First-principles data

gas-phase dissociation Zn(MeCp)2 → Zn(MeCp) + MeCp by PBE0-D3(BJ)//ωB97X-D3(BJ) (remark: not checked against measurements) => D_0 2.43 eV
gas-phase dissociation SiMe2(NCO) → SiMe(NCO) + CH3 by B2GP-PLYP-D3(BJ)//ωB97X-D3(BJ) (remark: not checked against measurements) => D_0 2.42 eV
bond scission in a free Ga(O2CH)3 molecule to form Ga(O2CH)2 and O2CH by ωB97M-V//ωB97X-D3(BJ) (remark: not checked against measurements) => D_0 4.63 eV
gas-phase dissociation SiH3(StBu) → SiH2(StBu) + H by ωB97M-V//ωB97X-D3(BJ) (remark: not checked against measurements) => D_0 3.81 eV
reaction LuCl3(g) → LuCl2(g) + Cl(g) by CCSD(T)//ωB97X-D3(BJ) (remark: not checked against measurements) => D_0 5.16 eV
gas-phase dissociation RhCp(CO)2 → RhCp(CO) + CO by ωB97M-V//ωB97X-D3(BJ) (remark: not checked against measurements; far from the other functionals; a ground state's spin is unsure) => D_0 2.13 eV
gas-phase dissociation SnH3Ph → SnH2Ph + H by PBE0-D3(BJ)//ωB97X-D3(BJ) (remark: not checked against measurements) => D_0 3.05 eV
the gas-phase dissociation GaMe2(NHtBu) → GaMe(NHtBu) + CH3 by ωB97M-V//ωB97X-D3(BJ) (remark: not checked against measurements) => D_0 3.27 eV